With rVV10, we obtain for GaTaOCl₄ [C2, No. 5] an electron effective mass m* of 1.04 mₑ. Calculations on Ba5SrZrO8 [Immm] with SOGGA (remark: doubtful: it includes the strain energy of another functional's geometry) yield a formation energy from the elements of -2.81 eV per atom.